First-principles data

With DFT (LDA), we obtain for ordered Hf0.25Zr0.75S2 in Pm, monoclinic (remark: doubtful: it includes the strain energy of another functional's geometry) a mixing energy relative to HfS2 and ZrS2 in the R-3m structure of 0.574 meV atom⁻¹.